First-principles data

r2SCAN meta-GGA gives the (010) surface of Au2O3 (space group Fdd2) (12.8 Å film) a calculated band gap of 0.43 eV.